[r2SCAN+rVV10] AlMe3 adsorbed on hydroxylated bixbyite Y2O3(111), with 3.1 bridging OH per nm², not dissociated, surface concentration 0.52E14 cm-2 (remark: not checked against measurements): adsorption energy relative to ½ Al2Me6 = -2.23 eV
[hybrid DFT (HSE06)] oxygen-vacancy–fluorine complex near the interface of an amorphous HfO₂ film on amorphous InGaZnO₄, distance from interface 1 into the amorphous InGaZnO₄: 2.4 Å (remark: one site in one model; includes a wider rearrangement of the stack; a lower structure may be missing; not checked against measurements): Eb (positive if bound) vs. interstitial F 5.0 Å into amorphous InGaZnO₄, EF at the valence band maximum of amorphous InGaZnO₄ = 1.19 eV, F binding energy relative to interstitial F 5.0 Å into a-InGaZnO₄, positive if bound, EF at midgap of a-InGaZnO₄ = 1.19 eV, F binding energy relative to interstitial F 5.0 Å into a-InGaZnO₄, positive if bound, EF at the CBM of a-InGaZnO₄ = 1.19 eV
[r2SCAN+rVV10] hydroxylated monoclinic HfO₂(-111) surface (2.3 terminal OH/nm², 2.3 bridging OH/nm²), surface Hf atom (bonded to 7 O, and to F of the adsorbate; 1.9 Å below the adsorbate-free surface's top heavy atom) beside intact adsorbed MoF6, surface concentration Γ = 0.76 nm⁻² (remark: partly dissociated, with a bond stretched by over 18%): shortest Hf-O bond distance = 2.00 Å, largest bonded Hf–O distance = 2.40 Å, Hf–F bond length to the adsorbate = 2.13 Å
[r2SCAN+rVV10] wurtzite AlN with Y on 16.7% of the cation sites, with the dopants filling whole columns along c, stress-free, Al40Y8N48 cell: calculated density = 3.740 g/cm3, effective frequency of polar phonons polarised perpendicular to c = 597 cm⁻¹, effective polar-mode frequency along the c-axis = 520 cm⁻¹